At the r2SCAN level, Sc₆CO₅ in C2/m, #12 shows a bulk modulus of 184 GPa.
At the r²SCAN+rVV10 level, ClO₂SbF₆ in P2/c, #13 shows a bulk modulus of 20 GPa.
According to r2SCAN, Zn₄MnMg in F4̄3m, #216 has a bulk modulus of 84 GPa.
Experiment gives CaSe (Fm-3m) a bulk modulus of 52 GPa (298 K, isothermal). At the r²SCAN+rVV10 level, rock-salt CaSe in Fm-3m shows a bulk modulus of 54 GPa.
According to r2SCAN, ordered Hf₀.₅Zr₀.₅Pd₂Al in P6̄m2, #187 has a bulk modulus of 162 GPa.
At the r2SCAN level, Ga₂Y₃ in P4/mbm, #127 shows a bulk modulus of 65 GPa.
According to r2SCAN, RuPdCa₂O₆ in C2/m, #12 has a bulk modulus of 167 GPa.
According to r2SCAN, inverse spinel magnesium indate in Imma, #74 has a bulk modulus of 156 GPa.
At the r2SCAN level, IrGe₄ in Ccce, #68 shows a bulk modulus of 109 GPa.
According to r2SCAN, IrCo₂Mo in Cmcm, #63 has a bulk modulus of 266 GPa.
At the r2SCAN level, VRhAs in Pnma shows a bulk modulus of 170 GPa.
According to r²SCAN+U, VZnO₃ in Pnma, #62 has a bulk modulus of 212 GPa.
At the r2SCAN level, Zn₆NbMg in P4/mmm, #123 shows a bulk modulus of 96 GPa.
According to r²SCAN+rVV10, SnScRbBr₆ in P312, #149 has a bulk modulus of 15 GPa.
At the r²SCAN+U level, V₄TiFeO₁₂ in C2, #5 shows a bulk modulus of 54 GPa.
At the r2SCAN level, Cu₈As in I4/mmm, #139 shows a bulk modulus of 150 GPa.